Computed values

DD-RSH-CAM run on RbKMgCl₄ (I4mm, No. 107) finished: theoretical widest gap near the Fermi level = 8.531 eV, theoretical gap between filled and empty levels = 8.531 eV